A cadmium-for-yttrium substitution in cubic Y2O3 [Ia-3] (at the 8a Wyckoff position with 6 O nearest neighbours, average distance 2.28 Å) was studied in DFT (r2SCAN) (remark: this charge state isn't settled), where its nearest-neighbour distance dNN of Cd (neighbour: O), charge +1 equals 2.27 angstrom, its displacement of Cd from the lattice site in charge state +1 equals 0.00 angstrom, its nearest-neighbour distance dNN of Cd (neighbour: O), charge -3 equals 2.65 angstrom and its displacement of Cd from the lattice site in charge state -3 equals 0.80 angstrom.
Within hybrid DFT (HSE06), a cadmium-for-lanthanum substitution in A-La2O3 (remark: this charge state isn't settled) is found to have a nearest-neighbour distance dNN of Cd (neighbour: O), charge +3 of 2.11 angstrom and a displacement of Cd from the lattice site in charge state +3 of 0.39 angstrom.
Cd on Hf's site in HfO2 [Pca21] was studied in DFT (r2SCAN) (remark: this charge state isn't settled), where its nearest-neighbour distance dNN of Cd (neighbour: O), charge +1 equals 2.12 angstrom and its displacement of Cd from the lattice site in charge state +1 equals 0.08 angstrom.